Computed values

Calculations on ZnAl$_{2}$GeAs$_{4}$ [Cmc2$_{1}$, no. 36] with DD-r2SCANH with spin-orbit coupling yield an energy by which the lowest direct gap exceeds the band gap with the DD-r2SCANH functional of 0.15 eV.
With DD-r2SCANH with spin-orbit coupling, we obtain for HgCd$_{2}$ZnTe$_{4}$ [P$\bar{4}$m2, no. 115] an energy by which the lowest direct gap exceeds the band gap with the DD-r2SCANH functional of 0.00 eV.